Calculated properties

When In5TiMg4 (No. 123) is calculated with r2SCAN with spin–orbit coupling, the m_orb(Ti) for M ∥ b is -0.040 μ_B and the μ_orb of Ti (spins ∥ c) is -0.022 μ_B. We ran r2SCAN meta-GGA on Ti0.51Bi0.39Si0.1Ox glass (remark: a learned potential made the glass) and found that its εs is 30.091. When Sb on the Cd site (Sb_Cd) in CdSiSb2 (No. 122) is calculated with HSE06 hybrid DFT, the ε(1+/2+) − Ev is 0.06 eV, the Ec − ε(1+/2+) is 0.88 eV, the ε(1-/1+) − Ev is 0.69 eV and the Ec − ε(1-/1+) is 0.24 eV. We ran r2SCAN meta-GGA on V5MnRu4 (P4/mmm) and found that its spin wave stiffness D is 3360 meV Å² and its micromagnetic exchange constant is 27 pJ/m.